DFT (PBE) predicts that BaCd2P2 (P-3m1) has a hole mass (harmonic mean over directions) of 0.169 m_e.